formula; system; functional; remark; energy to desorb the etch product [eV]
α-AlF3(01-12) + 1 AlF3; reaction Al(hfac)* + 2 F* → AlF2(hfac)(g) at the added Al atom (originally bonded to 5 F), 1.92 nm² supercell; RPBE//r2SCAN+rVV10; "not checked against measurements; a state may be metastable"; 0.47
a-HfO2 with an areal fluorine density of 6.7×10¹⁴ cm⁻²; reaction HfI* + 3 F* → Hf vacancy + HfF3I(g) at a top Hf atom (originally bonded to 5 F and 1 O), 1.19 nm² supercell; r2SCAN+rVV10; "not checked against measurements; one patch of a glass that a learned potential made; the surface is metastable, as it has a lower form"; 4.34
amorphous Al2O3 with an unpassivated surface; reaction Al(HCOO)3* + 3 H* (on O) → Al vacancy holding 3 H + Al(HCOO)3(g) at a top Al atom (originally bonded to 3 O), 1.11 nm² supercell; rev-vdW-DF2//r2SCAN+rVV10; "not checked against measurements; one patch of a glass that a learned potential made"; 3.77